Computed values

We ran r²SCAN ΔSCF on r²SCAN+rVV10 geometries on a surface Hf atom (bonded to 6 O, and to N of the adsorbate; 1.4 Å below the adsorbate-free surface's top heavy atom) beside intact adsorbed ZrCp(NMe2)3 on a-HfO₂ (6.7 OH/nm²) (adsorbate coverage of 0.84 per nm²) (remark: its lab check passed, but had no case like this; one small patch, and a learned potential made the glass; its calibration, in a metal, may not carry over; a bond of the surface opens; less sure for a transition metal in a compound) and found that its Hf 4f7/2 core ionization energy (relative to the vacuum level of the surface with no adsorbate, calibrated using one experimental peak) is 21.09 eV.